DFT results

In2AlGa3As4P2 [Cm] was studied in DFT-PBEsol, where its G_Hill equals 37.15 GPa, its E_Hill equals 94.22 GPa, its highest Γ-point phonon frequency of the simulation cell equals 375.2 cm^-1, its formation energy referenced to the P3m1 phases of InAl2As2P and InGa2As2P equals -2.556 meV per atom, its ν_VRH equals 0.268 and its empirically estimated Vickers hardness equals 5.610 GPa.
Rh4As4Se3S [R3] was studied in PET-OMAD-S+D3(BJ) (machine-learned potential), where its G_Hill equals 83.48 GPa, its E_Hill equals 211.4 GPa, its highest Γ-point phonon frequency of the simulation cell equals 347.2 cm^-1, its formation energy referenced to the P213 phases of RhAsS and RhAsSe equals 8.072 meV per atom, its ν_VRH equals 0.266 and its polycrystalline longitudinal elastic wave velocity vl equals 5.638 km/s.
Within PET-OMat-S (machine-learned potential), Mg2NbRh4In [P4/mmm] is found to have a G_Hill of 62.76 GPa, an E_Hill of 165.4 GPa, a C11 of 247.7 GPa, a C12 of 85.87 GPa, a C13 of 124.4 GPa and a C33 of 197.8 GPa.
CoNi2IrAl4 [Pmmm] was studied in SevenNet-l3i5 (machine-learned potential), where its G_Hill equals 56.85 GPa, its E_Hill equals 154.4 GPa, its ν_VRH equals 0.358, its polycrystalline longitudinal elastic wave velocity vl equals 5.707 km/s, its transverse sound velocity vt of the polycrystalline aggregate equals 2.681 km/s and its θD^el equals 387.1 K.
Within PET-MAD-S 1.6 (machine-learned potential), ZnInAlTe4 [I-4] is found to have a G_Hill of 18.91 GPa, an E_Hill of 46.67 GPa, a C11 of 44.82 GPa, a C12 of 17.98 GPa, a C13 of 23.12 GPa and a C33 of 45.98 GPa.
Within DFT-PBEsol, SrSnF6 [Fm-3m] is found to have a G_Hill of 19.08 GPa, an E_Hill of 50.87 GPa, a C11 of 133.7 GPa, a C12 of 9.32 GPa and a C44 of 6.14 GPa.
Ga3NPAs [Imm2] was studied in DFT-PBEsol, where its G_Hill equals 54.14 GPa, its E_Hill equals 137.0 GPa, its ν_VRH equals 0.265, its empirically estimated Vickers hardness equals 8.175 GPa, its polycrystalline longitudinal elastic wave velocity vl equals 5.717 km/s and its transverse sound velocity vt of the polycrystalline aggregate equals 3.231 km/s.
Within EAM (force field), WPt2Cu [P4/mmm] is found to have a G_Hill of 47.88 GPa, an E_Hill of 132.4 GPa, a C11 of 291.2 GPa, a C12 of 104.3 GPa, a C13 of 170.7 GPa and a C33 of 216.4 GPa.
Within PET-MAD-S 1.6 (machine-learned potential), HfZrCN [Pmma] is found to have a G_Hill of 148.1 GPa, an E_Hill of 365.0 GPa, a ν_VRH of 0.233, a polycrystalline longitudinal elastic wave velocity vl of 6.508 km/s, a transverse sound velocity vt of the polycrystalline aggregate of 3.842 km/s and a θD^el of 549.9 K.
Within PET-MAD-S 1.6 (machine-learned potential), Ga2Al2As3Sb [Fmm2] is found to have a G_Hill of 36.97 GPa, an E_Hill of 92.72 GPa, a ν_VRH of 0.254, an empirically estimated Vickers hardness of 5.583 GPa, a polycrystalline longitudinal elastic wave velocity vl of 4.934 km/s and a transverse sound velocity vt of the polycrystalline aggregate of 2.834 km/s.
Ba2ZnO2I2 [C2/m] was studied in DFT-PBEsol, where its G_Hill equals 16.77 GPa, its E_Hill equals 43.27 GPa, its ν_VRH equals 0.290, its polycrystalline longitudinal elastic wave velocity vl equals 3.193 km/s and its transverse sound velocity vt of the polycrystalline aggregate equals 1.736 km/s.
Within PET-OMat-S (machine-learned potential), TaNbMo2 [Pm] is found to have a G_Hill of 61.05 GPa, an E_Hill of 167.4 GPa, a ν_VRH of 0.371, a polycrystalline longitudinal elastic wave velocity vl of 5.101 km/s, a transverse sound velocity vt of the polycrystalline aggregate of 2.311 km/s and a θD^el of 302.2 K.
TiMnIrSn [F-43m] was studied in MACE-MPA-0 (machine-learned potential), where its G_Hill equals 44.83 GPa, its E_Hill equals 121.7 GPa, its C11 equals 156.3 GPa, its C12 equals 134.3 GPa, its C44 equals 102.6 GPa and its ν_VRH equals 0.357.
Cd5HgS4Te2 [P3m1] was studied in Stillinger-Weber (force field), where its G_Hill equals 27.56 GPa, its E_Hill equals 70.64 GPa, its C11 equals 89.53 GPa, its C12 equals 35.66 GPa, its C13 equals 33.67 GPa and its C33 equals 100.4 GPa.
Within SevenNet-l3i5 (machine-learned potential), ScCu5S [P4/mmm] is found to have a G_Hill of 18.25 GPa, an E_Hill of 51.48 GPa, a C11 of 106.7 GPa, a C12 of 100.6 GPa, a C13 of 74.55 GPa and a C33 of 146.8 GPa.
Within DFT-HSE06, Nb3MoRu2 [P4/mmm] is found to have a G_Hill of 111.4 GPa, an E_Hill of 291.1 GPa, a C11 of 455.8 GPa, a C12 of 158.9 GPa, a C13 of 146.4 GPa and a C33 of 446.1 GPa.